{"formula": "hydroxylated α-cristobalite SiO2(101) with 4.9 single silanols per nm²", "case": "reaction O-H* + SiMe3Cl + H2O → O-SiMe3* + HCl + H2O (first ligand exchange), 1.63 nm² cell", "xc": "RPBE//r2SCAN+rVV10", "remark": "r2SCAN+rVV10 missed its lab check on barriers", "surface reaction barrier from the adsorbed reactant, E_act [eV]": 1.49, "TS energy vs. separated reactants [eV]": 1.28, "activation energy of the reverse reaction starting from an intermediate [eV]": 1.08}
{"formula": "otherwise H-covered Si(110)", "case": "reaction Ge2H6(g) → Ge2H5* + H* (dissociative adsorption) at two bonded surface atoms (bare Si and bare Si), 1.25 nm² cell", "xc": "rev-vdW-DF2//r2SCAN+rVV10", "remark": "r2SCAN+rVV10 missed its lab check on barriers", "surface reaction barrier from the adsorbed reactant, E_act [eV]": 0.30, "TS energy vs. separated reactants [eV]": -0.21, "energetic span of the reaction path (largest rise from any state to a later one) [eV]": 0.30}